## CaScCu2Si2 (No. 164)
r²SCAN results
electrons per atom (filled shells, Sc 3d): 2.0
band centre from the Fermi level (filled shells, Sc 3d): -2.52 eV
electrons per atom (filled shells, Cu 3d): 9.7
band centre from the Fermi level (filled shells, Cu 3d): -3.58 eV
electrons per atom (filled shells, Si 3p): 3.7
band centre from the Fermi level (filled shells, Si 3p): -2.73 eV

## C16H21ClNRu (P-1)
r2SCAN+rVV10 shifted to the HSE06 gap results
refractive index at long wavelengths: 1.87
electronic permittivity: 3.51
refractive index at 589 nm: 2.11
birefringence at long wavelengths: 0.104
birefringence at 589 nm: 0.571
onset of direct absorption at 1 per μm: 2.09 eV

## FeCo4Al3 (No. 123)
r²SCAN results
volume: 11.4 Å³/atom

## KBa2Br5 (Immm)
r2SCAN + SOC results
valence spin splitting: 0.00 meV
valence spin splitting coefficient α: 0.00 eV Å
conduction spin splitting: 0.00 meV
conduction spin splitting coefficient α: 0.00 eV Å

## Ca5In3 (No. 140)
r²SCAN results
plasma frequency: 2.45 eV
rms Fermi velocity: 3.22 ×10⁵ m/s
resistivity times mean free path: 29.4 ×10⁻¹⁶ Ω m²
lowest plasma frequency: 2.16 eV
highest plasma frequency: 2.95 eV
resistivity times mean free path along best axis: 21.5 ×10⁻¹⁶ Ω m²

## BaCuGe3 (I4mm)
r²SCAN results
shear modulus: 41.2 GPa
Young's modulus: 102 GPa
Poisson ratio: 0.24
density: 6.56 g/cm³
hydrostatic bulk modulus: 65.4 GPa
universal anisotropy index: 0.22

## Mg2Ti4O9 (No. 165)
r2SCAN+U results
mean Bader charge (Mg): 1.76 e
mean Bader charge (Ti): 2.23 e
mean Bader charge (O): -1.38 e

## RbGeBr2F (No. 11)
r2SCAN+rVV10 results
electrons per atom (filled shells, Rb 4p): 6.0
band centre from the valence band top (filled shells, Rb 4p): -9.45 eV
electrons per atom (filled shells, Ge 4s): 1.7
band centre from the valence band top (filled shells, Ge 4s): -5.09 eV
electrons per atom (filled shells, Ge 4p): 1.3
band centre from the valence band top (filled shells, Ge 4p): -2.68 eV